First-principles data

Compound; Space group; System; Functional; Result; measured
AcCsS2; P63/mmc, #194; -; SevenNet-l3i5 (machine-learned potential); lowest q = 0 optical phonon frequency ν_opt (minus sign if imaginary) 26.65 cm-1; -
silicon dioxide; P21/c, #14; -3% (001) biaxial strain, out-of-plane dimension fixed; DFT (PBEsol); "lowest q = 0 optical phonon frequency ν_opt (minus sign if imaginary) -32.34 cm-1; average high-frequency dielectric constant 2.193; n∞ (orientational average) 1.481"; "unstrained SiO2 (amorphous): refractive index 1.46 (glass); unstrained SiO2 (α-quartz, P3121): electronic permittivity 2.4"